{"formula": "monoclinic ClOF3 (chlorine trifluoride oxide)", "sg": "P21/c", "xc": "r2SCAN+rVV10", "net spin moment [Bohr magnetons per atom]": 0.0}
{"formula": "CsSbF6", "sg": "R-3", "xc": "DFT-HSE06", "net spin moment [Bohr magnetons per atom]": 0.0}
{"formula": "hexagonal PF5 (phosphorus pentafluoride)", "sg": "P63/mmc", "xc": "r2SCAN+D3", "net spin moment [Bohr magnetons per atom]": 0.0}
{"formula": "trigonal KAgPtF6", "sg": "P312", "xc": "DFT-r2SCAN", "net spin moment [Bohr magnetons per atom]": 0.0}
{"formula": "monoclinic K2(ClO2)(ClO4)", "sg": "P21/m", "xc": "DFT-r2SCAN", "net spin moment [Bohr magnetons per atom]": 0.0}
{"formula": "monoclinic K2O (potassium oxide)", "sg": "C2/m", "xc": "DFT-HSE06", "net spin moment [Bohr magnetons per atom]": 0.0}
{"formula": "Li2WS4", "sg": "P-42c", "xc": "DFT-r2SCAN", "net spin moment [Bohr magnetons per atom]": 0.0}
{"formula": "trigonal Si2HBr", "sg": "P3m1", "xc": "optB86b-vdW", "net spin moment [Bohr magnetons per atom]": 0.0}
{"formula": "trigonal Ti3HgB2F2", "sg": "P3m1", "xc": "r2SCAN+rVV10", "remark": "the magnetic order is undecided", "net spin moment [Bohr magnetons per atom]": 0.2}
{"formula": "orthorhombic Ti2VSi6", "sg": "Cmcm", "xc": "DFT-r2SCAN", "net spin moment [Bohr magnetons per atom]": 0.0}
{"formula": "Al2V3Mo7O18", "sg": "P1", "xc": "DFT-r2SCAN", "remark": "the magnetic order is undecided", "net spin moment [Bohr magnetons per atom]": 0.2}
{"formula": "KReO3", "sg": "Pm-3m", "xc": "DFT-PBE", "net spin moment [Bohr magnetons per atom]": 0.0}
{"formula": "Lu2NiCoO6", "sg": "P21/c", "xc": "DFT-HSE06", "net spin moment [Bohr magnetons per atom]": 0.3}
{"formula": "TiFeCo2", "sg": "Fm-3m", "xc": "DFT-PBE", "net spin moment [Bohr magnetons per atom]": 1.3}
{"formula": "Ba2EuCu4O8", "sg": "Cmmm", "xc": "DFT-r2SCAN", "net spin moment [Bohr magnetons per atom]": 0.0}
{"formula": "tetragonal Sb2Te3 (antimony telluride)", "sg": "I4/m", "xc": "r2SCAN+D4", "net spin moment [Bohr magnetons per atom]": 0.0}
{"formula": "monoclinic MgBrF", "sg": "Cm", "xc": "r2SCAN+rVV10", "net spin moment [Bohr magnetons per atom]": 0.0}
{"formula": "triclinic Li3Ni4F18", "sg": "P1", "xc": "r2SCAN+U", "net spin moment [Bohr magnetons per atom]": 0.0}
{"formula": "CsInI2", "sg": "Fm-3m", "xc": "r2SCAN+rVV10", "net spin moment [Bohr magnetons per atom]": 0.0}
{"formula": "triclinic Cr5F12", "sg": "P-1", "xc": "r2SCAN+U", "net spin moment [Bohr magnetons per atom]": 0.2}
{"formula": "tetragonal Ti2OTe2", "sg": "I4/mmm", "xc": "DFT (LDA)", "net spin moment [Bohr magnetons per atom]": 0.0}
{"formula": "tetragonal CuInI2", "sg": "I4/mcm", "xc": "DFT-HSE06", "net spin moment [Bohr magnetons per atom]": 0.0}
{"formula": "rhombohedral Ce2Mn2Cu6Zn9", "sg": "R-3m", "xc": "DFT-PBE", "net spin moment [Bohr magnetons per atom]": 0.0}
{"formula": "hexagonal MoN2 (molybdenum dinitride)", "sg": "P-6m2", "xc": "DFT-r2SCAN", "net spin moment [Bohr magnetons per atom]": 0.0}
{"formula": "monoclinic K2MnV2O7", "sg": "C2/m", "xc": "r2SCAN+U", "remark": "the magnetic order is undecided", "net spin moment [Bohr magnetons per atom]": 0.4}
{"formula": "W2HI2Br3", "sg": "Ama2", "xc": "r2SCAN+U+rVV10", "net spin moment [Bohr magnetons per atom]": 0.0}
{"formula": "tetragonal Mn2CuGa", "sg": "P4/nmm", "xc": "r2SCAN+rVV10", "net spin moment [Bohr magnetons per atom]": 0.0}
{"formula": "ScMn2Al3", "sg": "Pmmm", "xc": "DFT-r2SCAN", "net spin moment [Bohr magnetons per atom]": 0.0}
{"formula": "BiCo2F9", "sg": "C2", "xc": "r2SCAN+U", "net spin moment [Bohr magnetons per atom]": 0.0}
{"formula": "cubic Ba2SnTcO6", "sg": "Fm-3m", "xc": "DFT-r2SCAN", "net spin moment [Bohr magnetons per atom]": 0.0}
{"formula": "orthorhombic Rb2CuCl4 (rubidium tetrachlorocuprate)", "sg": "Cmce", "xc": "r2SCAN+rVV10", "remark": "the magnetic order is undecided", "net spin moment [Bohr magnetons per atom]": 0.1}
{"formula": "rhombohedral CsZn4P3", "sg": "R-3m", "xc": "r2SCAN+rVV10", "net spin moment [Bohr magnetons per atom]": 0.0}